* 4H-SiC (P63mc), Cl on C's site next to a vacancy of Si, 4H polytype, charge 0, spin 1/2, on the hexagonal site of C and the quasi-cubic site of Si, about C1 symmetry, nucleus: Si with 4 C at 1.83 to 1.90 Å, 1.83 Å from the atom with the most spin: DD-PBE0 on HSE06 geometries (remark: the isotropic part lacks core polarization) ²⁹Si isotropic hyperfine coupling constant 29.1 MHz, silicon-29 dipolar hyperfine coupling constant (A∥ − A$_{iso}$)/2 0.80 MHz
* bare Mo(110), reaction Ru(tmm)(CO)3 → Ru(tmm)(CO)2* + CO* (Ru(tmm)(CO)3 = tricarbonyl(trimethylenemethane)ruthenium) at a full inhibitor layer of acetylacetone (enol) (bound by Hacac → C5H7O2* + ½ H2; 3.3 per nm²), 1.54 nm² cell: r2SCAN+rVV10 (remark: not checked against measurements; a higher saddle may lie on the way; an unconfirmed saddle) transition-state energy relative to the separated reactants 2.36 eV, surface reaction barrier starting from the adsorbed state 2.90 eV, shift of the transition-state energy by the inhibitor, inhibited less uninhibited surface, each at its best site 7.71 eV